Calculated properties

HSE06 predicts that NiCu6Ge (P4/mmm, tetragonal) has a volume of 12 Å3/atom.

r2SCAN gives hydrogen in an interstitial position in LiCa6Cu22 (Fm-3m, cubic) (remark: in a cell of 29 atoms) a single-atom hydrogen binding energy in the host of 1.01 eV and a lattice volume expansion due to a single hydrogen interstitial of -6.4 Å^3.

r2SCAN gives K2TlIn9Ga6O24 (P-3m1, trigonal) a ΔEf of -1.9 eV per atom.

HSE06+D3 gives KMo2O4F5 (P21/m, monoclinic) a computed VBM–CBM gap of 4.5 eV.

r2SCAN gives a (10-1) slab of strontium magnesium tantalate (Sr3MgTa2O9) (P21/c, monoclinic) a specific surface energy of 1.3 J/m².

r2SCAN predicts that Be4GeSi3N8 (P1, triclinic) has a ΔEf of -1.2 eV per atom.

r2SCAN+rVV10 predicts that LiNiBi (F-43m, cubic) has a magnetic moment per atom of 0.0 μB/atom.

r2SCAN+rVV10 gives CsKAgNbS4 (I-4) a computed VBM–CBM gap of 1.5 eV.

r2SCAN+rVV10 gives MgIn9 (P2/m, monoclinic) an energy relative to the most stable decomposition products of -1 meV/atom and a Fermi-level density of states of 0.41 per eV per atom.

derived from HSE06, and from the study of doping limits (r2SCAN, against HSE06's band edges) predicts that KSrCaNF2 (P21/m, monoclinic) has a Fermi energy range ΔEF between the two doping limits of 0.66 eV.

HSE06 gives thiazyl fluoride trimer (N3S3F3) (R-3, rhombohedral) a computed smallest direct gap of 5.51 eV.

r2SCAN gives Ba4Hf2C2O7 (P4/mmm, tetragonal) a volume of 17 Å3/atom.